CaNi₄Cu₂ (P4₂/mnm); r²SCAN; calculated density 7.10 g/cm³; E_coh 4.05 eV atom⁻¹; electronic density of states at the Fermi level N(E_F) 0.959 per eV per atom
LaMgAlS4 (I222); r²SCAN; calculated density 3.30 g/cm³; signed distance to the hull of all other phases (positive above) 94 meV/atom; E_coh 4.77 eV atom⁻¹